1. Pt3La3P2 [Cmcm]: r²SCAN computed band gap 0.00 eV
2. Ga3NPAs (010) surface [Imm2], 7.4 Å slab: HSE computed band gap 0.79 eV
3. NbVO4 (110) surface [C2/m], 3.7 Å slab: PBEsol+SOC computed band gap 0.00 eV
4. Zn3CdMgTe5 (11-20) surface [R3m], 6.6 Å slab: HSE computed band gap 2.49 eV
5. Ni5Ti3 (110) surface [P4/mmm], 8.7 Å slab: r2SCAN+rVV10 computed band gap 0.00 eV
6. Al3IrCa3Si2, (10-10)-oriented slab, ca. 12 Å thick, in the ordered crystal's own setting, outermost Ca sites occupied by Ba: HSEsol+SOC computed band gap 0.00 eV
7. Ca4H2F2Br3Cl [Fmm2]: HSE06+D3(BJ) computed band gap 5.44 eV
8. SnPt5 (100) surface [C2/m], 8.3 Å slab: HISS computed band gap 0.00 eV
9. VLuO3 perovskite (100) surface, 5.5 Å slab: HSE computed band gap 2.38 eV
10. AlFeMn2 [Fm-3m]: r²SCAN (remark: not the ground state) computed band gap 0.00 eV
11. W3HfC4 (010) surface [C2/m], 6.2 Å slab: HSEsol+SOC computed band gap 0.00 eV
12. Sn3RuLa (100) surface [I4mm], 7.1 Å slab: optPBE-vdW computed band gap 0.00 eV [experiment: bulk Sn3RuLa (Pr3Rh4Sn13 type, Pm-3n): band gap = 0 eV (a metal, no gap)]
13. Ni3Fr2Te4 (110) surface [Fmmm], 5.7 Å slab: r²SCAN computed band gap 0.00 eV
14. GeTe2 [P-3m1]: SCAN+rVV10 computed band gap 0.00 eV [experiment: GeTe2 (phase not stated): optical gap = 0.84 eV (film, annealed at 60 °C, partly crystallised, Tauc plot)]
15. Mg4Sc3Ag [P4/mmm], (110) surface, 4.9 Å film: HISS computed band gap 0.00 eV
16. AgNbTaS4 [P3m1], two-dimensional crystal, number of layers: 2: r2SCAN+D3(BJ) computed band gap 0.00 eV
17. NiCu2V [I-4m2]: r²SCAN computed band gap 0.00 eV
18. La2S3 [C2/m]: HSE computed band gap 2.99 eV [experiment: La2S3 (phase not stated): band gap = 2.91 eV]
19. ZrTeHI [R3m], two-dimensional crystal, 1L: rVV10 computed band gap 1.56 eV
20. PdLa3 [Pnma]: HISS computed band gap 0.00 eV
21. Sc5SbSe5 [C2/m], (100) surface, 5.8 Å film: LDA computed band gap 0.00 eV
22. MgNiSn2 [Cmmm], (100) surface, 11.5 Å film: HSE12s computed band gap 0.00 eV
23. InTi8 (100) surface [I4/mmm], 17.7 Å slab: HSE computed band gap 0.00 eV
24. Zr3Ti2NbSn2Pb [Amm2]: HSE03+SOC computed band gap 0.00 eV